Calculated properties

crystal; space group; system; theory; remark; result
ordered Hf₀.₅Zr₀.₅O₂; No. 7; Si–O complex (Si(Hf)–Oᵢ), polar orthorhombic phase, Hf and Zr in alternate (001) planes, charge +2, at a 4-fold site of O, C1 symmetry, local vibrational mode: the highest of 5, mainly a stretch of O-O; DFT-r2SCAN; its lab check passed, but had no case like this; "¹⁶O → ¹⁸O isotope shift of the harmonic frequency (both defect O atoms substituted) -23.3 cm^-1; change in harmonic vibrational wavenumber when one ¹⁶O located 1.46 Å from the defect's oxygen is replaced by ¹⁸O -29.4 cm^-1"
3C-SiC; F-43m; interstitial N, 3C polytype, charge 0, C2v symmetry, local vibrational mode: the 4th highest of 4, in a phonon gap; DFT-r2SCAN; its lab check passed, but had no case like this; Δω_harm (¹⁴N → ¹⁵N at the defect N) -3.2 cm^-1
gallium(III) nitride (GaN); -; substitutional S impurity at the N site (S(N)), charge +1, C3v symmetry, local vibrational mode: the highest of 2, in a phonon gap; DFT-r2SCAN; its lab check passed, but had no case like this; Δω_harm (³²S → ³⁴S, defect S atom) -9.3 cm^-1